Simulation summary

Nb3Ta2Ti in R-3m, no. 166 (cell parameters taken from Ta2Nb3V) was studied in DFT (PBEsol), where its density of states within about 0.2 eV of the Fermi level equals 1.181 states/eV per atom.

Si2Ta3Ti in Fmm2, no. 42 ((001)-plane biaxial strain: +0.5%) was studied in MS-PBEl, where its density of states within about 0.2 eV of the Fermi level equals 0.596 states/eV per atom.

Within HSEsol, Pb2Si3C4Ge in R3m (at 6 GPa) is found to have a density of states within about 0.2 eV of the Fermi level of 0.085 states/eV per atom.

Within DFT-LDA, MnCo2Al in Fm-3m (+0.8% biaxial strain in the (001) plane) is found to have a density of states within about 0.2 eV of the Fermi level of 0.572 states/eV per atom, a mean Fermi velocity of 1.540 10⁵ m/s, a spin polarisation near the Fermi level of 82.58 % and a largest spin moment on one atom of 2.505 μB.

Within hybrid DFT (HSE06), C3MoNTi3 in Amm2, no. 38 is found to have a density of states within about 0.2 eV of the Fermi level of 0.320 states/eV per atom.

Within HSE12s, GePd2 in I4/mmm, no. 139 is found to have a density of states within about 0.2 eV of the Fermi level of 0.248 states/eV per atom and a mean Fermi velocity of 10.88 10⁵ m/s.

zirconium monosulfide in P4/nmm, no. 129 ((110)-plane biaxial strain: +0.8%) was studied in optB88-vdW, where its density of states within about 0.2 eV of the Fermi level equals 0.722 states/eV per atom, its energy relative to the unstrained cell equals 2.061 meV/atom and its mean in-plane stress, positive in tension equals 2.276 GPa.

Zr6N2O in P-31m was studied in DFT-LDA, where its density of states within about 0.2 eV of the Fermi level equals 0.851 states/eV per atom.